Simulation summary

formula & space group & case & method & result \\
\hline
Hf3NbGa2N2 & P3m1 & - & SevenNet-0 (machine-learned potential) & lowest optical phonon at the zone centre (negative if imaginary) 39.65 cm⁻¹ \\
CsKS & P42/mmc & - & HSE06 & density 2.790 g/cm³; mean distance to the nearest neighbour 3.404 Å; lattice constant a 5.559 Å; lattice constant c 7.861 Å; mean distance from the K site to its 4 nearest neighbours 3.404 Å \\
Mg2Zn3CdS2Se4 & P1 & -4.5% biaxial strain in the (100) plane & HSE06 & volume 23 Å³ per atom \\
silver aluminum telluride & Pmn2$_{1}$ & (100) biaxial strain, ε = -0.8% & LDA & density of states within about 0.2 eV of the Fermi level 0.043 states/eV per atom; energy relative to the unstrained cell 0.899 meV/atom; mean in-plane stress, positive in tension -0.575 GPa \\